Computed values

transition-state theory on RPBE with r2SCAN+rVV10's prefactor gives an isolated Ru adatom at the B-type step (triangular microfacet) on Cu(111) (remark: the same calculation in r2SCAN+rVV10 missed its lab check on barriers; the adatom is metastable, as it's lower once it enters or rearranges the surface; only a scale, as the barrier is under 3 kT) a rate per path of hopping on the terrace (25 °C) of 4.4e+11 s⁻¹, a rate per path of hopping on the terrace (100 °C) of 5.6e+11 s⁻¹, a rate per path of hopping on the terrace (250 °C) of 7.2e+11 s⁻¹ and a rate per path of hopping on the terrace (400 °C) of 8.3e+11 s⁻¹.